DFT results

Calculations on the deposition of PtSi(s) from PtCl2(CO)2(g) and 4 SiH3Cl(g), releasing 3 SiCl2(g), 2 CO(g) and 6 H2(g) with rev-vdW-DF2 (remark: this method missed its lab check, putting depositions too far uphill) yield an electronic reaction energy ΔEr of 2.06 eV, a ΔG_rxn (200 °C, each gas at 1 bar) of -1.99 eV, a ΔG_rxn (300 °C, each gas at 1 bar) of -2.74 eV and a ΔG_rxn (400 °C, each gas at 1 bar) of -3.50 eV.
Calculations on the In–Lu pair (neutral atoms, isolated) (lowest electronic state found) with scalar-relativistic r2SCAN yield an energy of the highest occupied orbital at an internuclear distance of 1.5 Å of -3.92 eV, an energy of the highest occupied orbital at an internuclear distance of 1.6 Å of -3.83 eV, an energy of the highest occupied orbital at an internuclear distance of 1.8 Å of -3.62 eV, an energy of the highest occupied orbital at an internuclear distance of 2 Å of -4.19 eV, an energy of the highest occupied orbital at an internuclear distance of 2.2 Å of -4.27 eV and an energy of the highest occupied orbital at an internuclear distance of 2.4 Å of -4.34 eV.
With unimolecular rate theory on ωB97M(2)//PBE0-D3(BJ), we obtain for gaseous Al(C2H5)2F (10 Pa in 100 Pa of N2) (remark: the same calculation in ωB97M-V missed its lab check on main-group rates) a log10 of the summed rate of all one-step unimolecular decomposition pathways in s⁻¹ at 100 °C of -8.8, a log10 of the summed rate of all one-step unimolecular decomposition pathways in s⁻¹ at 200 °C of -4.3, a log10 of the summed rate of all one-step unimolecular decomposition pathways in s⁻¹ at 300 °C of -1.3, a log10 of the summed rate of all one-step unimolecular decomposition pathways in s⁻¹ at 400 °C of 0.9 and a temperature needed for one-step unimolecular decomposition at a total rate of 0.01 s⁻¹ of 270 °C.
With DD-RSH-CAM, we obtain for K on Si's site in 4H-SiC (P63mc) (on the 2a site with 4 C neighbours at a mean 1.88 Å) a triple acceptor level (2-/3-) above Ev of 2.62 eV and a triple acceptor level (2-/3-) below Ec of 0.72 eV.
With LC-ωPBE-D3(BJ)/SMD//B3LYP-D4, we obtain for In-As bond oxidation by H2O2 + H3O⁺ (aqueous, In(OH)2(H2O)-AsH2 cluster as a model for InAs) (3 further explicit waters, etchant at 1 mol/L, its parts already together, multistep oxidation) (remark: this method missed its lab check; the vibrations don't confirm a saddle; includes the metal's uptake of water; the metal may hold too few waters) a ΔG(TS4) vs. separated reactants (In–As cleavage, 25 °C) of -312.9 kJ/mol.
Calculations on the reaction O-H* + SiMe3(NMe2) → O-SiMe3* + HNMe2 (SiMe3(NMe2) = (dimethylamino)trimethylsilane) on amorphous Al2O3 with 7.2 OH per nm² (1.11 nm² cell) with HSE06-D3(BJ)//r2SCAN+rVV10 (remark: r2SCAN+rVV10 missed its lab check on barriers; a higher saddle may lie on the way; one patch of a glass that a learned potential made; the saddle may be that of another motion; the slab has a lower form) yield a ΔE‡ (from the adsorbed state) of 0.78 eV and an apparent activation energy relative to the separated reactants of -0.37 eV.
With ωB97M-V//ωB97X-D3(BJ), we obtain for Si(OH)3⁻ formation through loss of neutral OH in DEA to gaseous Si(OH)4 (remark: not checked against measurements) a thermodynamic threshold (T = 0 K) of 4.46 eV.
Calculations on the reaction MoF5* + H2 → MoHF4* + HF on methylated amorphous SiO2 (a model of SiOCH), with 2.8 Si-CH3 and 1.4 OH per nm², carrying the product of O-H* + MoF6 → O-MoF5* + HF (1.45 nm² cell, gas at 10 Pa) with transition-state theory on HSE06-D3(BJ)//r2SCAN+rVV10 (remark: not checked against measurements; one patch of a glass that a learned potential made; the slab may have a lower form) yield a log10 of the site-normalized net reaction rate in s⁻¹ at 150 °C, with competing channels neglected of -16.3, a log10 of the site-normalized net reaction rate in s⁻¹ at 250 °C, with competing channels neglected of -12.8, a log10 of the site-normalized net reaction rate in s⁻¹ at 350 °C, with competing channels neglected of -10.4 and a log10 of the site-normalized net reaction rate in s⁻¹ at 450 °C, with competing channels neglected of -8.6.
Calculations on an epitaxial two-monolayer Cu film constrained to the in-plane lattice of its Ru(0001) substrate with RPBE (remark: the added element's arrangement is assumed) yield a work function of 4.32 eV.
Calculations on the gas-phase dissociation MoO2Cl(NEtMe)⁺ → MoO2Cl⁺ + NEtMe with ωB97M-V//ωB97X-D3(BJ) (remark: not checked against measurements; the ion is at best metastable) yield an energy of dissociation at 0 K of 4.06 eV.
Calculations on planar-constrained hexagonal h-AlN doped with Ge on 18.8% of cation sites and charge-balanced by 6.25% cation vacancies (stress-free, one quasi-random Al36Ge9N48 cell) with r2SCAN+rVV10 yield a mean Al charge state from Bader partitioning, positive for electron loss of 2.53 e, a mean Ge charge state from Bader partitioning, positive for electron loss of 2.15 e and a mean N charge state from Bader partitioning, positive for electron loss of -2.30 e.
With PBE0-D3(BJ)//ωB97X-D3(BJ), we obtain for gaseous BF3(NH3) (name: amminetrifluoroboron) (remark: not checked against measurements) a vertical ionization potential of 12.90 eV and an IP_ad (cation is a complex of weakly interacting fragments) of 10.56 eV.